We ran PBEsol on the (110) surface of RuNi4 [I4/m] (7.9-Å-thick slab) and found that its electronic density of states near the Fermi level (within about 0.2 eV) is 1.775 states/eV per atom.

We ran HSE06 on the (110) surface of Rh2CoAl [Fm-3m] (8.3 Å film) and found that its electronic density of states near the Fermi level (within about 0.2 eV) is 0.220 states/eV per atom and its largest local spin magnetic moment μ_spin is 2.464 Bohr magnetons.

We ran r²SCAN+SOC on MgPt2Al [P4/mmm] and found that its electronic density of states near the Fermi level (within about 0.2 eV) is 0.241 states/eV per atom and its mean Fermi speed is 7.704 10⁵ m/s.

We ran r²SCAN on TaW4Ir5 [P4/mmm] and found that its electronic density of states near the Fermi level (within about 0.2 eV) is 0.489 states/eV per atom.